DFT results

Calculations on In3Ga2 (C2/m) with DFT-PBE yield a formation enthalpy of 0.0 eV per atom. Calculations on Ga$_{6}$P$_{5}$As (P3m1, no. 156) with revPBE+D3(BJ) yield a theoretical direct gap E$_{g}$,dir of 1.402 eV.